First-principles data

## BaO(100) covered by Ag(100), lattice match 2
r2SCAN+rVV10 results
remark: this method failed a lab check: work of separation
separation work: 0.729 J m⁻²